DFT results

We ran r2SCAN molecular dynamics on the recoil ejection of MoO from the surface of Mo(110), with half a layer of O in threefold hollows (2×1), then modified (added F: 7.2 per nm²) (kick along the outward normal to the group MoO as a whole with ligands that it shared with its neighbours, which has 10 Mo-Mo, 1 Mo-F, 1 Mo-O and 2 O-Mo bonds to the surface and whose Mo lies 1.42 Å below the highest atom, 1.12 nm² cell at 0 K, one trajectory after a recoil of 15.35 eV) and found that its polar emission angle of MoF on clearing the surface is 15 degrees, its in-plane translational energy of MoF on leaving the surface is 0.13 eV, its kinetic energy of MoF in its center-of-mass frame as it clears the surface is 0.30 eV, its kinetic energy E_k of the slab as the MoF comes free of the surface is 1.23 eV and its maximum displacement magnitude among slab atoms when the MoF has just cleared the surface is 1.24 Å.

When the recoil ejection of HfF from the surface of initially bare monoclinic HfO2(-111), then modified (O replaced by 2 F: 0.8 per nm²) (kick along the outward normal to the group HfF as a whole with ligands that it shared with its neighbours, which has 6 Hf-O and 2 F-Hf bonds to the surface and whose Hf lies 1.59 Å below the highest atom, 1.31 nm² cell at 0 K, one trajectory after a recoil of 22.75 eV) is calculated with r2SCAN molecular dynamics (remark: may be off, as the trajectory didn't conserve energy well), the polar emission angle of HfFO2 on clearing the surface is 21 degrees, the in-plane translational energy of HfFO2 on leaving the surface is 0.31 eV, the kinetic energy of HfFO2 in its center-of-mass frame as it clears the surface is 0.76 eV, the kinetic energy E_k of the slab as the HfFO2 comes free of the surface is 3.60 eV and the maximum displacement magnitude among slab atoms when the HfFO2 has just cleared the surface is 0.71 Å.